We ran SOGGA on a Sn_Cu center (site 2 of 2) in Cu3AsS4 (space group Pmn21) (1 in every 12 substituted) (remark: doubtful: it includes the strain energy of another functional's geometry) and found that its substitution energy is 0.9 eV.
When a Fe_Pd center (12-fold site) in Pd7CuP2 (space group Fmmm) (1 in every 21 substituted) is calculated with r²SCAN+rVV10 (remark: doubtful: it includes the strain energy of another functional's geometry), the substitution energy is 0.8 eV.
We ran r2SCAN meta-GGA on a C_N center (next to 1 Al and 3 Ga) in GaAlN2 (space group R3m) (1 in every 16 substituted) and found that its substitution energy is 4.0 eV.
We ran optB88-vdW on a Sn_Au center in gold (space group Im-3m) (1 in every 54 substituted) (remark: doubtful: it includes the strain energy of another functional's geometry) and found that its substitution energy is 0.5 eV.
When Ge substituting for Sn in A15 V3Sn (space group Pm-3n) (1 in 8) is calculated with r2SCAN meta-GGA, the substitution energy is -1.0 eV.
When a Ca_La center in La4Rh (space group I41/amd) (1 in every 24 substituted) is calculated with r²SCAN+SOC (remark: doubtful: it includes the strain energy of another functional's geometry), the substitution energy is 0.2 eV.
When V substituting for Ag (site 2 of 2) in Ag3AsS4 (space group Pmn21) (1 in 12) is calculated with MACE-MPA-0 (machine-learned potential), the substitution energy is -1.8 eV.
We ran DFT-LDA on Se substituting for O (site 1 of 9) in breyite (CaSiO3) (space group P-1) (1 in 36) (remark: doubtful: it includes the strain energy of another functional's geometry) and found that its substitution energy is 5.5 eV.